Simulation summary

r2SCAN meta-GGA predicts that an O atom (bonded to 1 In and 2 Ga; 2.91 Å from the defect) at interstitial H (charge +1; as a hydroxyl; nearest metals Ga at 2.5 Å, Zn at 2.5 Å, Ga at 2.7 Å, Ga at 3.4 Å and In at 3.4 Å) in a-InGaZnO4 (cooling rate 270 K/ps) (remark: not checked against measurements; a learned potential made the glass; without the cell's charged background, about 0.2 eV higher per unit of positive charge; with the core hole its sign may differ) has an initial-state contribution to the O 1s binding energy shift from the average over O atoms in the defect-free film of 0.64 eV and an initial-state O 1s core-level shift (CLS) from the same atom's binding energy in the pristine structure of 0.57 eV.